Calculated properties

Crystal	Symmetry	System	Method	Remark	Result	measured
AlBAsSb	R3m	at 4 GPa	TASK	-	DOS near E_F (about ±0.2 eV) 0.227 states/eV per atom; average v_F 11.66 10⁵ m/s	-
rock-salt ScSe	Fm-3m	+1.5% isotropic strain within the (110) plane	GGA-PBEsol	-	DOS near E_F (about ±0.2 eV) 0.605 states/eV per atom; average v_F 6.525 10⁵ m/s; E_strain 4.455 meV per atom; average of the two in-plane principal stresses (tension taken as positive) 2.288 GPa	-
Eu4 S1 Se2 Te1	Cmmm	-	r²SCAN	-	DOS near E_F (about ±0.2 eV) 1.364 states/eV per atom; spin polarization around the Fermi energy 99.43 %; VRH shear modulus G 32.70 GPa; Young's modulus (Voigt–Reuss–Hill average) 78.88 GPa; maximum atom-resolved spin moment 6.882 Bohr magnetons; Poisson's ratio from the Hill-averaged bulk and shear moduli 0.206	-
Co2 Mn1 Sn1	Fm-3m	[110] axis strained by +3%, remaining dimensions unchanged	OFR2	-	DOS near E_F (about ±0.2 eV) 0.392 states/eV per atom; average v_F 4.877 10⁵ m/s; spin polarization around the Fermi energy 58.61 %; maximum atom-resolved spin moment 3.310 Bohr magnetons	unstrained Co2 Mn1 Sn1 (L2_1, Fm-3m): ordered moment = 4 μB (for Mn)
W6MoSn	Pm-3	on the lattice of Nb6MoSn	r²SCAN	doubtful	DOS near E_F (about ±0.2 eV) 0.570 states/eV per atom	-
Pt2 Sc1 Zn3	P6/mmm	-	HSE06	-	DOS near E_F (about ±0.2 eV) 0.499 states/eV per atom; VRH shear modulus G 50.71 GPa; Young's modulus (Voigt–Reuss–Hill average) 135.5 GPa; second-order elastic constant C11 193.1 GPa; second-order elastic constant C12 108.9 GPa; second-order elastic constant C13 90.89 GPa	-
Ga1 Rh7	Fm-3m	under uniaxial strain of +2.4% in the [001] direction	r²SCAN	-	DOS near E_F (about ±0.2 eV) 1.030 states/eV per atom; E_strain 6.326 meV per atom; uniaxial stress σ (positive in tension) 6.074 GPa	-
Ag4 Au1 Ni1	P4/mmm	-	AM05+SOC	-	DOS near E_F (about ±0.2 eV) 0.475 states/eV per atom	-
Cu2 Ga1 Ti1	P4/mmm	-	OFR2	-	DOS near E_F (about ±0.2 eV) 0.943 states/eV per atom; average v_F 3.260 10⁵ m/s	-
CrSi2	I4/mmm	-	GGA-PBEsol	-	DOS near E_F (about ±0.2 eV) 0.104 states/eV per atom	-
BaSrPdGa	R3m	-	r²SCAN	-	DOS near E_F (about ±0.2 eV) 1.010 states/eV per atom; average v_F 3.141 10⁵ m/s	-
Al1 Au1 V1	P63/mmc	-	HSE06	not the ground state	DOS near E_F (about ±0.2 eV) 0.259 states/eV per atom; spin polarization around the Fermi energy 15.53 %; VRH shear modulus G 65.00 GPa; Young's modulus (Voigt–Reuss–Hill average) 166.2 GPa; second-order elastic constant C11 261.3 GPa; second-order elastic constant C12 100.8 GPa	-
Pd3Cd	Pmm2	-	HSEsol+SOC	-	DOS near E_F (about ±0.2 eV) 0.381 states/eV per atom; average v_F 5.043 10⁵ m/s	-
delafossite PtCoO2	-	under 10 GPa	vdW-DF3-opt2	-	DOS near E_F (about ±0.2 eV) 0.140 states/eV per atom	-
Al2 Pt1 V1	P4/mmm	-	WC	-	DOS near E_F (about ±0.2 eV) 0.658 states/eV per atom; average v_F 3.406 10⁵ m/s	-
Ga1 Tl2 Zr1	I4/mmm	-	r²SCAN	-	DOS near E_F (about ±0.2 eV) 0.298 states/eV per atom; average v_F 7.807 10⁵ m/s	-
PdGa2	Fm-3m	-	HSE06	-	DOS near E_F (about ±0.2 eV) 0.303 states/eV per atom; average v_F 13.51 10⁵ m/s	-
WV2TaC4	Pmm2	-	HSE06	-	DOS near E_F (about ±0.2 eV) 0.344 states/eV per atom	-
Ag1 Al4 Co1 Ni2	P4/mmm	-	HISS+SOC	doubtful: the run may have ended in a false, metastable or unconverged electronic or spin state	DOS near E_F (about ±0.2 eV) 0.321 states/eV per atom	-
Ba1 Cu1 Ge2	R-3m	-	MS2	doubtful: the average over energy may be far from the value at the Fermi level itself, and can even change the other way	DOS near E_F (about ±0.2 eV) 0.358 states/eV per atom	-
Co1 Ir1 Nb2 Si4 Zr2	C222	-	HSE06	-	DOS near E_F (about ±0.2 eV) 0.403 states/eV per atom; spin polarization around the Fermi energy 2.72 %; maximum atom-resolved spin moment 1.854 Bohr magnetons	-
Bi2 S1 Sb1	R-3m	-	vdW-DF2	-	DOS near E_F (about ±0.2 eV) 0.681 states/eV per atom; average v_F 7.595 10⁵ m/s	-
Sr3InO	Pm-3m	-1% biaxial strain in the (001) plane	r²SCAN	-	DOS near E_F (about ±0.2 eV) 0.830 states/eV per atom; direction-averaged ω_p 3.036 eV; ω_p (basal plane) 3.123 eV; intraband plasma frequency ω_p (E ∥ c) 2.854 eV; product of resistivity and electron mean free path, averaged over directions 22.09 10⁻¹⁶ Ω m²; in-plane ρ_0 × λ (⊥ c) 20.33 10⁻¹⁶ Ω m²	-
In4 Ni3 Pd1	Im-3m	-	PBEsol+SOC	doubtful	DOS near E_F (about ±0.2 eV) 0.415 states/eV per atom	-
NbWSe3Te	P3m1	-	BEEF-vdW	-	DOS near E_F (about ±0.2 eV) 0.604 states/eV per atom; VRH shear modulus G 16.28 GPa; Young's modulus (Voigt–Reuss–Hill average) 40.14 GPa; second-order elastic constant C11 117.2 GPa; second-order elastic constant C12 37.77 GPa; second-order elastic constant C13 1.31 GPa	-
Ir1 Mo1 Ta2	Fm-3m	-	WC	-	DOS near E_F (about ±0.2 eV) 0.737 states/eV per atom; average v_F 4.270 10⁵ m/s	-
BaIrRhC2	I-4m2	-	LAK	-	DOS near E_F (about ±0.2 eV) 0.182 states/eV per atom	-
Ag1 Al1 In1 Zr1	Pmmm	same cell size and shape as ZrZnInAl	HSE12s	-	DOS near E_F (about ±0.2 eV) 0.291 states/eV per atom; average v_F 7.129 10⁵ m/s	-
Au1 Mo1 Zr2	P4/mmm	-	LDA	-	DOS near E_F (about ±0.2 eV) 0.774 states/eV per atom; average v_F 4.011 10⁵ m/s	-
ScAuAg	I4mm	+2% uniaxial strain along [110], other dimensions held	OFR2	-	DOS near E_F (about ±0.2 eV) 0.370 states/eV per atom; average v_F 5.483 10⁵ m/s; E_strain 4.599 meV per atom; uniaxial stress σ (positive in tension) 4.122 GPa	-
Ag1 Mg1 Sn2 Sr1	I-4m2	under uniaxial strain of +3% in the [001] direction	GGA-PBEsol	-	DOS near E_F (about ±0.2 eV) 0.226 states/eV per atom; E_strain 5.251 meV per atom; uniaxial stress σ (positive in tension) 2.115 GPa	-
Ti5Ru	Cmmm	-	optB86b-vdW	-	DOS near E_F (about ±0.2 eV) 1.281 states/eV per atom	-